Task: estimate the WC result for Hg3S2Se (P-4m2) (remark: doubtful: it includes the strain energy of another functional's geometry).
Answer: heat of formation -0.18 eV atom⁻¹

Task: estimate the DFT-PBEsol result for Ag2Ca2Ga7La (R-3m).
Answer: heat of formation -0.46 eV atom⁻¹

Q: What does MACE-MPA-0 (machine-learned potential) give for Sn4Zn4Te3Se5 (Cmm2) (Cmm2 order with 58% unlike pairs) (remark: doubtful: it includes the strain energy of another functional's geometry)?
A: The heat of formation is -0.39 eV atom⁻¹.

Q: What does DFT-HSE06 give for Hf4PtSe5Te5 (P3m1) (remark: doubtful: it includes the strain energy of another functional's geometry)?
A: The heat of formation is -1.10 eV atom⁻¹.